{"formula": "monoclinic Sc2Ti2O7", "sg": "C2/m", "xc": "HSE06 hybrid DFT", "theoretical band gap [eV]": 5.51}
{"formula": "trigonal NiRe2O8", "sg": "P-3m1", "xc": "r2SCAN+U", "theoretical band gap [eV]": 4.19}